compound; case; method; remark; result
the reaction Ta(CH3O)(NH)* → Ta(CH3OH)N* on N-terminated ε-TaN(10-11); -; optB88-vdW//rev-vdW-DF2; this method puts whole depositions too far uphill; reaction energy with each species adsorbed separately 1.27 eV
slab of Ge(111) whose top-layer atoms are each capped with one H; etch step (*Ge)GeI3 → *GeI + GeI2(g) (GeI2 leaving), 1.25 nm² cell; rev-vdW-DF2//r²SCAN+rVV10; not checked against measurements; reaction energy (to the adsorbed products, before desorption) 0.16 eV
clean Ru(0001) surface; "reaction [S]* + Hf(NMe2)4 → NMe2* + [S]Hf(NMe2)3* (Hf(NMe2)4 = tetrakis(dimethylamido)hafnium) at a full inhibitor layer of benzenethiol (bound by PhSH → C6H5* + S* + ½ H2; 1.9 per nm²), 1.57 nm² cell"; r²SCAN+rVV10; not checked against measurements; "final-state energy with products adsorbed, relative to reactants at infinite separation 0.69 eV; energy of the separated products relative to the separated reactants 4.10 eV"
amorphous TiO2 surface bearing 4.1 OH groups per nm²; reaction O-H* + HfCpCl3 → O-Hf(C5H5)Cl2* + HCl (HfCpCl3 = trichloro(cyclopentadienyl)hafnium), 1.46 nm² cell; r²SCAN+rVV10; "not checked against measurements; one patch of a glass that a learned potential made"; "final-state energy with products adsorbed, relative to reactants at infinite separation -1.31 eV; energy of the separated products relative to the separated reactants -0.77 eV; byproduct desorption energy, E_des 0.54 eV"